Computed values

compound; space group; method; E_form [eV/atom]
Na3BO3; Cmc21; r2SCAN meta-GGA; -2.14
Al₂CrS₂Se₂; C2/m, No. 12; r²SCAN+rVV10; -0.98